r2SCAN on HSE06 geometries gives Pt on Zr's site in monoclinic ZrO2 in P21/c (charge +2, spin 1, about C1 symmetry, nucleus: Zr with 7 O at 2.06 to 2.26 Å, 4.33 Å from the atom with the most spin) (remark: hardly checked against measurements for such a metal; a lower, rearranged state exists; the isotropic part is numerically unsure by about 3 MHz; the isotropic part lacks core polarization; in a test radical the isotropic part was over 25% off the all-electron value) an isotropic hyperfine parameter a for zirconium-91 of -4.69 MHz. DD-PBE0 on HSE06 geometries predicts that a tungsten-for-hafnium substitution paired with a hafnium vacancy (W$_{\mathrm{Hf}}$–V$_{\mathrm{Hf}}$) in ordered Hf$_{0.5}$Zr$_{0.5}$O$_{2}$ in Pc (polar orthorhombic phase, Hf and Zr in alternate (001) planes, charge -3, spin 1/2, about C1 symmetry, nucleus: Zr with 7 O at 2.04 to 2.27 Å, 3.49 Å from the atom with the most spin) (remark: hardly checked against measurements for such a metal; the isotropic part is numerically unsure by about 3 MHz; the isotropic part lacks core polarization) has an isotropic hyperfine parameter a for zirconium-91 of -6.06 MHz.